Crystal & System & Functional & Remark & Result \\
\hline
amorphous In-Ga mixed oxide with a molar In-to-Ga ratio of 1:5 & O atom (bonded to 1 In and 2 Ga; 2.30 Å from the defect) at interstitial H (charge -1; as a hydroxyl; nearest metals Ga at 2.6 Å, Ga at 2.6 Å, Ga at 2.8 Å, Ga at 2.8 Å and In at 3.0 Å) & r2SCAN & such values missed their lab check; a learned potential made the glass; the structure isn't a minimum in HSE06; metals trap two of the electrons, and in HSE06 such forms are almost never as stable as charge +1; includes a lasting rearrangement of the glass & quadrupole coupling C_Q of ¹⁷O 5.86 MHz; field-gradient asymmetry η 0.71 \\
amorphous In-Zn mixed oxide with a molar In-to-Zn ratio of 1:2 & O atom (bonded to 4 Zn; 3.28 Å from the defect) at an O vacancy (charge +2; the missing O was bonded to 2 In and 2 Zn; nearest metals Zn at 2.3 Å, Zn at 2.3 Å, In at 2.7 Å, In at 3.0 Å and Zn at 3.0 Å) & HSE06 on r2SCAN geometries & such values missed their lab check; a learned potential made the glass & quadrupole coupling C_Q of ¹⁷O -3.38 MHz \\
amorphous mixed oxide of indium, gallium and zinc in the atomic proportions 2:1:2 & O atom (bonded to 3 In; 3.47 Å from the defect) at interstitial H (charge +1; as a hydroxyl; nearest metals Zn at 2.5 Å, Zn at 2.6 Å, In at 2.8 Å, In at 2.8 Å and In at 3.2 Å) & r2SCAN & such values missed their lab check; a learned potential made the glass; includes a lasting rearrangement of the glass & quadrupole coupling C_Q of ¹⁷O 4.48 MHz; field-gradient asymmetry η 0.70 \\
amorphous mixed oxide of indium, gallium and zinc in the atomic proportions 3:2:1 & O atom (bonded to 2 Ga and 1 Zn at 1.83 to 1.96 Å), quenched sample no. 5, free of defects & HSE06 on r2SCAN geometries & such values missed their lab check; a learned potential made the glass & quadrupole coupling C_Q of ¹⁷O 4.28 MHz \\
amorphous In-Ga-Zn oxide (In:Ga:Zn = 5:1:6) & O atom (bonded to 2 In and 2 Zn; 2.09 Å from the defect) at an O vacancy with one H 3.7 Å away (charge -1; as H on metal; the missing O was bonded to 2 In and 2 Zn; the metals nearest to the vacant site are Zn at 1.8 Å, In at 2.0 Å, Zn at 2.3 Å, In at 2.7 Å and In at 3.4 Å) & LAK on r2SCAN geometries & such values missed their lab check; a learned potential made the glass; it may ionize in a larger cell; metals trap two of the electrons, and in HSE06 such forms are almost never as stable as charge +1 & quadrupole coupling C_Q of ¹⁷O 2.51 MHz \\
amorphous Ga-Zn mixed oxide with a molar Ga-to-Zn ratio of 2:1 & O atom (bonded to 3 Ga; 3.18 Å from the defect) at an O vacancy (charge 0; the missing O was bonded to 2 Ga and 1 Zn; nearest metals Ga at 1.5 Å, Ga at 1.5 Å, Zn at 2.3 Å, Ga at 2.9 Å and Ga at 3.3 Å) & r2SCAN & such values missed their lab check; a learned potential made the glass & quadrupole coupling C_Q of ¹⁷O 4.92 MHz; field-gradient asymmetry η 0.58 \\
amorphous In-Ga mixed oxide with a molar In-to-Ga ratio of 2:1 & O atom (bonded to 2 In and 1 Ga; 3.06 Å from the defect) at an O vacancy (charge 0; the missing O was bonded to 2 In and 1 Ga; nearest metals In at 1.6 Å, Ga at 1.7 Å, In at 2.6 Å, In at 3.3 Å and In at 3.6 Å) & HSE06 on r2SCAN geometries & such values missed their lab check; a learned potential made the glass & quadrupole coupling C_Q of ¹⁷O 5.01 MHz \\
amorphous mixed oxide of indium, gallium and zinc in the atomic proportions 1:3:6 & O atom (bonded to 1 Ga and 2 Zn; 2.99 Å from the defect) at interstitial H (charge -1; as H on metal; nearest metals Zn at 1.7 Å, Ga at 1.7 Å, Zn at 2.5 Å, Zn at 2.9 Å and Zn at 3.1 Å) & r2SCAN & such values missed their lab check; a learned potential made the glass; usually not the lowest form at this charge & quadrupole coupling C_Q of ¹⁷O 4.66 MHz; field-gradient asymmetry η 0.85 \\
amorphous In-Zn mixed oxide with a molar In-to-Zn ratio of 2:1 & O atom (bonded to 2 In and 2 Zn; to 3 In and 2 Zn without the defect; 2.98 Å from the defect) at an O vacancy (charge 0; the missing O was bonded to 3 In; nearest metals In at 1.7 Å, In at 2.3 Å, In at 2.5 Å, In at 3.0 Å and In at 3.2 Å) & r2SCAN & such values missed their lab check; a learned potential made the glass; the structure isn't a minimum in HSE06 & quadrupole coupling C_Q of ¹⁷O 4.24 MHz; field-gradient asymmetry η 0.44 \\
amorphous mixed oxide of indium, gallium and zinc in the atomic proportions 1:3:2 & O atom (bonded to 2 Ga; 3.43 Å from the defect) at an O vacancy (charge 0; the missing O was bonded to 2 In and 1 Ga; nearest metals In at 1.3 Å, In at 1.8 Å, Ga at 2.9 Å, Zn at 3.3 Å and Zn at 3.5 Å) & HSE06 on r2SCAN geometries & such values missed their lab check; a learned potential made the glass & quadrupole coupling C_Q of ¹⁷O -5.03 MHz \\
amorphous In-Ga-Zn oxide (In:Ga:Zn = 2:3:1) & O atom (bonded to 1 In, 1 Ga and 1 Zn at 1.83 to 2.09 Å), defect-free, quenched sample 7 & HSE06 on r2SCAN geometries & such values missed their lab check; a learned potential made the glass & quadrupole coupling C_Q of ¹⁷O 6.08 MHz \\
amorphous mixed oxide of indium, gallium and zinc in the atomic proportions 1:4:1 & O atom (bonded to 1 In, 2 Ga and 1 Zn; to 1 In and 2 Ga without the defect; 2.52 Å from the defect) at an O vacancy holding two H (charge 0; as two H on metals; the missing O was bonded to 3 Ga and 1 Zn; nearest metals Ga at 1.7 Å, Ga at 2.0 Å, Ga at 2.4 Å, Zn at 2.7 Å and Ga at 3.5 Å) & r2SCAN & such values missed their lab check; a learned potential made the glass & quadrupole coupling C_Q of ¹⁷O 4.57 MHz; field-gradient asymmetry η 0.50 \\
amorphous In-Ga mixed oxide with a molar In-to-Ga ratio of 1:1 & O atom (bonded to 3 In; 3.90 Å from the defect) at interstitial H (charge -1; as H on metal; nearest metals In at 1.8 Å, In at 2.1 Å, In at 3.1 Å, Ga at 3.3 Å and Ga at 3.3 Å) & r2SCAN & such values missed their lab check; a learned potential made the glass; usually not the lowest form at this charge; includes a lasting rearrangement of the glass & quadrupole coupling C_Q of ¹⁷O 4.12 MHz; field-gradient asymmetry η 0.27 \\
amorphous In-Ga-Zn oxide (In:Ga:Zn = 5:1:3) & O atom (bonded to 2 In and 1 Ga at 1.81 to 2.24 Å), defect-free, quenched sample 5 & r2SCAN & such values missed their lab check; a learned potential made the glass; the sign means little, as η is near 1 & quadrupole coupling C_Q of ¹⁷O -2.70 MHz; field-gradient asymmetry η 0.94 \\
amorphous In-Ga-Zn oxide (In:Ga:Zn = 10:1:1) & O atom (bonded to 3 In and 1 Zn; 3.60 Å from the defect) at an O vacancy (charge 0; the missing O was bonded to 2 Ga and 1 Zn; nearest metals Ga at 1.5 Å, Ga at 1.7 Å, Zn at 2.1 Å, Ga at 3.2 Å and In at 3.5 Å) & r2SCAN & such values missed their lab check; a learned potential made the glass; it may ionize in a larger cell & quadrupole coupling C_Q of ¹⁷O -1.40 MHz; field-gradient asymmetry η 0.84 \\
amorphous Ga-Zn mixed oxide with a molar Ga-to-Zn ratio of 5:1 & O atom (bonded to 3 Ga and 1 Zn; to 2 Ga and 2 Zn without the defect; 3.73 Å from the defect) at interstitial H (charge -1; as a hydroxyl; nearest metals Ga at 2.3 Å, Ga at 2.4 Å, Ga at 2.6 Å, Ga at 2.7 Å and Zn at 3.1 Å) & r2SCAN & such values missed their lab check; a learned potential made the glass; metals trap two of the electrons & quadrupole coupling C_Q of ¹⁷O -3.80 MHz; field-gradient asymmetry η 0.76 \\